[LAK] TaScSn2O6 (Fm-3m): CBM effective mass = 0.29 m_0
[LDA] MoO3, sheet, +0.75% biaxial strain in its plane: CBM effective mass = 0.63 m_0
[rev-vdW-DF2] CdGe2I6 (P-3m1), (0001)-plane biaxial strain: +1% (remark: doubtful): CBM effective mass = 0.64 m_0
[RPBE] Ca3AsSb (Pmm2): CBM effective mass = 0.79 m_0
[r²SCAN] VPbO3 (P4mm), +2.25% (001) biaxial strain, out-of-plane dimension fixed: CBM effective mass = 4.09 m_0
[GGA-PBE] CdSc2Si2O8 (P-3c1): CBM effective mass = 0.80 m_0
[LDA] Mn2Ca3O7 (Cmcm) (remark: doubtful: the gap is so narrow that the bands may be inverted): CBM effective mass = 1.37 m_0
[PBE+D3(BJ)] SnSiS4 (P2/m): CBM effective mass = 0.30 m_0
[r2SCAN+D3(BJ)] InScN2 (Pmn21), uniaxial strain ε = +0.8% along [001]: CBM effective mass = 0.35 m_0
[vdW-DF-cx] Li2TaSbO6 (R3): CBM effective mass = 0.68 m_0
[rev-vdW-DF2] ZrSi2N4 (R3m): CBM effective mass = 0.83 m_0
[GGA-PBEsol] double perovskite BiCuCs2Cl6, under 4 GPa pressure: CBM effective mass = 0.38 m_0
[GGA-PBE] Cd6TeS2Se3 (C2): CBM effective mass = 0.06 m_0
[GGA-PBE] Ge5Si3 (R3m): CBM effective mass = 0.27 m_0
[PW91] B2 thallium chloride: CBM effective mass = 0.21 m_0 [observed: electron mass = 0.56 m_e (CsCl structure, polaron mass, R point)]
[LDA] yttrium orthoaluminate (YAlO3) (R32), uniaxially strained by -3% along [0001], zero transverse strain: CBM effective mass = 0.50 m_0